Computed values

Within r2SCAN+rVV10, ZrTaV2Se6 in P3, no. 143 is found to have a ΔHf of -1.16 eV per atom.
Within r²SCAN, MgB2O4 in P-42m, no. 111 is found to have a ΔHf of -2.52 eV per atom.
Within r²SCAN, ScAl(BO3)2 in R-3 is found to have a ΔHf of -3.12 eV per atom.
Y4RhPt6Ge6 in Im-3m, no. 229 was studied in revTPSS, where its ΔHf equals -1.03 eV per atom.